Simulation summary

Task: estimate the GGA-PBEsol result for Ag2CdSnTe4 (space group I-42m) (remark: without LO-TO splitting).
Answer: top zone-centre optical mode 179 cm^-1

Q: What does PET-OMAD-S (machine-learned potential) give for La2AgCd3 (space group P-6m2)?
A: The V/N is 24.6 Å3/atom.

Task: estimate the r2SCAN+rVV10 result for Co6Sn3TiV2 (space group Immm).
Answer: density of electronic states g(E) within roughly 0.4 eV on either side of the Fermi level 0.411 states/eV per atom, spin polarization near the Fermi level 96.19 % and maximum spin magnetic moment on a single atom 1.226 μB

Task: estimate the r²SCAN result for Nb2Si6Ti (space group C222).
Answer: enthalpy of formation -0.54 eV per atom

Task: estimate the GGA-PBEsol result for AgInSe2SnTe2 (space group P1).
Answer: CBM effective mass 0.06 m_0

Task: estimate the r²SCAN result for rhenium diboride (ReB2) (space group R-3m).
Answer: crystallographic density Dx 12.96 g/cc, average nearest-neighbour interatomic distance 1.912 Å, a 2.963 Å, c 21.01 Å and ⟨d⟩ from the Re site to its 10 NNs 2.334 Å
When ReB2 (P63/mmc) is measured, the density is 12.669 g/cm³ (X-ray).

Task: estimate the HSE result for GaNiO3 (space group P63/mmc) (+0.5% biaxial strain in the (11-20) plane) (remark: doubtful).
Answer: computed band gap 1.71 eV

Task: estimate the r2SCAN+D3(BJ) result for ClF4NO (space group I4cm).
Answer: computed direct band gap 2.335 eV

Q: What does DFT-LDA give for Ta2O5 (space group Cmmm) (+2% biaxial strain in the (001) plane)?
A: The elastic strain energy is 19.80 meV/atom and the average of the two in-plane principal stresses (tension taken as positive) is 11.18 GPa.

Task: estimate the DFT-LDA result for PbB2Se2S2 (space group C2).
Answer: computed band gap 1.96 eV

Q: What does SevenNet-0 (machine-learned potential) give for As4W3 (space group I4/mmm) (remark: doubtful: it relaxed to a cell whose proportions differ from the given one's by over 8%)?
A: The enthalpy of formation is 0.02 eV per atom.

Q: What does PET-OMAD-S (machine-learned potential) give for AuC2SnW4 (space group P-6m2)?
A: The lowest zone-center optical phonon frequency (negative if imaginary) is 34.91 cm^-1.